Computed values

At the r2SCAN meta-GGA level, Ba<sub>12</sub>CaAu<sub>6</sub> in No. 204 shows a η<sub>Q</sub>(Au) of 0.21, an abs(C<sub>Q</sub>) for Au of 262 MHz and an Au NQR frequency ν<sub>NQR</sub> (highest line) of 132 MHz.
According to r²SCAN+rVV10, SrHfTe<sub>3</sub> in No. 62 has a η<sub>Q</sub>(Hf) of 0.02.
At the r2SCAN meta-GGA level, La<sub>2</sub>PtZn<sub>3</sub>Ge<sub>4</sub> in No. 115 shows a η<sub>Q</sub>(La) of 0.19, an EFG V<sub>zz</sub> (Pt) of -8.24 ×10²¹ V/m² and a η<sub>Q</sub>(Pt) of 0.00.
According to r2SCAN meta-GGA, La2Ni4IrSn3 in P-4m2 has a η<sub>Q</sub>(La) of 0.12, an EFG V<sub>zz</sub> (Ir) of 2.90 ×10²¹ V/m² and a η<sub>Q</sub>(Ir) of 0.00.